{"compound": "CdPtF6", "space_group": "R-3, rhombohedral", "method": "HSE06 hybrid DFT", "calculated band gap [eV]": 4.5}
{"compound": "Fe3VO6", "space_group": "P-1", "method": "DFT (PBEsol)", "formation energy from the elements [eV per atom]": -1.6}
{"compound": "Mg2Ti3N5", "space_group": "I41/a, tetragonal", "method": "r2SCAN meta-GGA", "formation energy from the elements [eV per atom]": -1.6}
{"compound": "SnBr2", "space_group": "C2221, orthorhombic", "method": "HSE06 hybrid DFT", "calculated band gap [eV]": 2.6, "measured": "SnBr2 (Pnma): band gap 3.4 eV"}
{"compound": "Ti2Ag", "space_group": "I4/mmm, tetragonal", "method": "r2SCAN meta-GGA", "density [g cm⁻³]": 6.59, "E_hull (compound itself excluded from the hull) [meV per atom]": 22, "energy of cohesion [eV per atom]": 4.10, "DOS at E_F [per eV per atom]": 0.81}
{"compound": "La4O4Se3", "space_group": "Amm2", "method": "r2SCAN meta-GGA", "bulk modulus B_0 [GPa]": 81}
{"compound": "Ni2Te2BrCl", "space_group": "Pmm2, orthorhombic", "method": "r²SCAN+rVV10", "volume per atom [Å³ per atom]": 22}
{"compound": "Nd3SbO7", "space_group": "Cmcm, orthorhombic", "method": "r²SCANh", "formation energy from the elements [eV per atom]": -3.1}
{"compound": "YPb", "space_group": "Cmcm, orthorhombic", "method": "r2SCAN meta-GGA", "density [g cm⁻³]": 8.47, "E_hull (compound itself excluded from the hull) [meV per atom]": 22, "energy of cohesion [eV per atom]": 4.15, "DOS at E_F [per eV per atom]": 0.51}
{"compound": "ReO3Cl", "space_group": "Immm, orthorhombic", "method": "r²SCAN+rVV10", "density [g cm⁻³]": 5.12, "E_hull (compound itself excluded from the hull) [meV per atom]": 47, "energy of cohesion [eV per atom]": 4.99}
{"compound": "RbS", "space_group": "Immm", "method": "HSE06 hybrid DFT", "calculated E_g (direct) [eV]": 2.96}
{"compound": "Sc3Cu2Hg4", "space_group": "P-6, hexagonal", "method": "r2SCAN meta-GGA", "magnetic moment per atom [μ_B/atom]": 0.0}
{"compound": "TiTa2Tc", "space_group": "F-43m, cubic", "method": "r²SCAN+rVV10", "magnetic moment per atom [μ_B/atom]": 0.0}
{"compound": "(NH4)2B4O7·2H2O", "space_group": "Fdd2, orthorhombic", "method": "r²SCAN+rVV10", "magnetic moment per atom [μ_B/atom]": 0.0}
{"compound": "KO3", "space_group": "Cmcm, orthorhombic", "method": "r2SCAN meta-GGA", "formation energy from the elements [eV per atom]": -0.7, "measured": "KO3 (I4/mcm): formation enthalpy -260.2 kJ/mol (298 K)"}
{"compound": "Cu2MgS2", "space_group": "P-3m1, trigonal", "method": "HSE06 hybrid DFT", "calculated E_g (direct) [eV]": 2.28}